GGA-PBE predicts that the (111) surface of L12 TaCo3 in Pm-3m (6.2 Å film) (remark: doubtful: it includes the strain energy of another functional's geometry) has a specific surface energy of 2.75 J m-2.
PBE0@PBE predicts that rhombohedral CdPbSSe(11-20) surface in R3m (d_slab = 4.2 Å) has a calculated electronic band gap of 3.41 eV.
PET-OMat-S (machine-learned potential) predicts that monoclinic Nb3Ta3C5N in C2 (remark: doubtful: the cell and its end members may not have kept one structure) has an excess enthalpy over a mechanical mixture of C2 TaNbN2 and C2 TaNbC2 of -24.24 meV per atom.
PET-OMAD-S (machine-learned potential) gives tetragonal Pb2Sn2Se3S in I4/mmm a VRH shear modulus G of 23.00 GPa, a Hill-averaged Young's modulus of 59.93 GPa and a highest zone-center phonon frequency of the computed cell of 143.7 cm^-1.
GFN1-xTB (tight binding) predicts that Si7Ge in P-43m has a VRH shear modulus G of 44.73 GPa, a Hill-averaged Young's modulus of 113.5 GPa, an enthalpy of mixing ΔH_mix with respect to pure Fd-3m germanium and Fd-3m silicon of -53.65 meV per atom, a polycrystalline Poisson's ratio ν (Hill average) of 0.269, an empirically estimated Vickers hardness of 6.754 GPa and a longitudinal acoustic velocity (polycrystalline average) of 7.515 km/s.
RPBE gives a neutral vacancy on the Ag sublattice in cubic argentous oxide (supercell size: 24 atoms) a calculated largest E_g near the Fermi energy of 0.243 eV and a calculated gap between the highest occupied and lowest unoccupied levels of 0.000 eV. Measurements on undoped Ag2O (Pn-3m) find a band gap of 1.35 eV (approximate).
r²SCAN predicts that triclinic GeCSi4(110) surface in P-1 (d_slab = 13.8 Å) has a CBM depth below vacuum of 4.77 eV.
r²SCAN+D3(BJ) gives an atomically thin sheet of rhombohedral BiSbSe3 in R3m (2 monolayers) a calculated electronic band gap of 0.57 eV.